DFT results

Rb2P5N in Fmmm / DFT (PBEsol) / highest zone-centre vibration of the computed cell 1279 cm⁻¹
GaTeI in P-1 / PET-OMat-S+D3(BJ) (machine-learned potential) / highest zone-centre vibration of the computed cell 246.8 cm⁻¹
Hf3TaV2 in P4mm / PET-OMat-S (machine-learned potential) / highest zone-centre vibration of the computed cell 255.8 cm⁻¹ / energy of mixing from Ta2V and Hf2V in the P4/nmm structure 50.40 meV/atom
delta-CuTi in P4/mmm / MACE-MPA-0 (machine-learned potential) / highest zone-centre vibration of the computed cell 259.3 cm⁻¹
CdMg3Se4 in P-43m / DFT (PBEsol) / highest zone-centre vibration of the computed cell 298.0 cm⁻¹ / energy of mixing from MgSe and CdSe in the F-43m structure 0.942 meV/atom
InRh2Fe in R-3m, +1% biaxial strain in the (0001) plane / SevenNet-0 (machine-learned potential) (remark: not the ground state) / highest zone-centre vibration of the computed cell 182.8 cm⁻¹ / energy relative to the unstrained cell 1.923 meV/atom / mean in-plane stress, positive in tension 2.052 GPa
RhIr2P3I5Cl in Cm / r2SCAN+D3(BJ) / highest zone-centre vibration of the computed cell 480.9 cm⁻¹ / energy of mixing from Rh3P3I5Cl and Ir3P3I5Cl in the P31m structure -2.261 meV/atom
Cd2Fr2BrCl5 in Amm2 / HSE06 hybrid DFT / highest zone-centre vibration of the computed cell 237.5 cm⁻¹
SiTe2 in Ibam / DFT-LDA / highest zone-centre vibration of the computed cell 399.2 cm⁻¹
Ni2Sr4Ba2SO7 in P-1 / DFT (PBEsol) / highest zone-centre vibration of the computed cell 596.2 cm⁻¹ / largest spin moment on one atom 1.250 μB / energy of mixing from BaSr2NiO4 and BaSr2NiS4 in the C2/c structure 51.48 meV/atom
Zn2CdMgSe4 in I-42m / DFT (PBEsol) / highest zone-centre vibration of the computed cell 300.6 cm⁻¹ / hole mass (harmonic mean over directions) 0.246 m_e
CrRu in Pm-3m / PET-OMat-S (machine-learned potential) / highest zone-centre vibration of the computed cell 247.3 cm⁻¹